Simulation summary

formula; case; theory; net f spin on the atom (in its PAW sphere) [electrons]
baddeleyite (zirconia); defect pair of a substitutional C impurity at the O site and a substitutional Ga impurity at the Zr site (C(O)–Ga(Zr)), charge +2, spin 1/2, on the O site with 3 Zr at a mean 2.09 Å, about C1 symmetry, nucleus: Zr with 6 O at 2.02 to 2.28 Å and 1 C at 2.68 Å, 2.68 Å from the atom with the most spin; hybrid DFT (HSE06); 0.001